## Si2N2O (space group Cmc21), vacancy of O next to a vacancy of O, charge +1, spin 1/2, about Cs symmetry, nucleus: N with 3 Si at 1.69 to 1.78 Å, 1.69 Å from the atom with the most spin, mean of 2 alike
HSE06 hybrid DFT results
remark: this charge is never the stable one
isotropic ¹⁴N hyperfine coupling a: 13.0 MHz
axial ¹⁴N hyperfine coupling b (A∥ = a + 2b): 3.12 MHz
quadrupole coupling eQVzz/h of ¹⁴N: -2.20 MHz
field-gradient asymmetry η: 0.13
net spin on the atom (in its Voronoi cell): 0.059 electrons
net s spin on the atom (in its PAW sphere): 0.005 electrons

## β-silicon nitride, $\mathrm{Fe_{Si}}$ defect, charge 0, spin 2, about Cs symmetry, nucleus: N with 3 Si at 1.73 to 1.74 Å, 4.45 Å from the atom with the most spin
HSE06 hybrid DFT results
remark: the ground state is unsure
isotropic ¹⁴N hyperfine coupling a: -0.48 MHz
axial ¹⁴N hyperfine coupling b (A∥ = a + 2b): -0.33 MHz
quadrupole coupling eQVzz/h of ¹⁴N: -2.17 MHz
field-gradient asymmetry η: 0.07
net spin on the atom (in its Voronoi cell): -0.025 electrons
net s spin on the atom (in its PAW sphere): -0.001 electrons

## AlN (aluminum nitride), $\mathrm{Al_{N}}$ defect, charge +3, spin 1/2, about C1 symmetry, nucleus: N with 4 Al at 1.81 to 1.89 Å, 3.07 Å from the atom with the most spin
r2SCAN on HSE06 geometries results
remark: this charge is never the stable one; in a test radical the isotropic part was over 25% off the all-electron value
isotropic ¹⁴N hyperfine coupling a: 18.6 MHz
axial ¹⁴N hyperfine coupling b (A∥ = a + 2b): 3.30 MHz

## GaN (gallium nitride), $\mathrm{Mn_{Ga}}$ defect, charge -1, spin 5/2, about C3v symmetry, nucleus: N with 3 Ga at 1.90 to 1.91 Å and 1 Mn at 2.07 Å, 2.07 Å from the atom with the most spin, mean of 3 alike
HSE06 hybrid DFT results
isotropic ¹⁴N hyperfine coupling a: 1.07 MHz
axial ¹⁴N hyperfine coupling b (A∥ = a + 2b): 0.32 MHz
quadrupole coupling eQVzz/h of ¹⁴N: -1.55 MHz
field-gradient asymmetry η: 0.08
net spin on the atom (in its Voronoi cell): 0.064 electrons
net s spin on the atom (in its PAW sphere): 0.002 electrons